r2SCAN+rVV10 run on one adsorbed Ga atom on an Cu(111) substrate finished: dTS(ad–Cu), shortest, lowest-barrier hop = 2.40 Å, saddle-point height over the outermost atom of the clean surface, lowest-energy hopping path = 1.97 Å, Bader partial charge at the lowest-barrier hop's transition state = 0.32 e, Hirshfeld spin moment (absolute value) of the diffusing adatom at the top of the lowest hopping barrier = 0.00 μ_B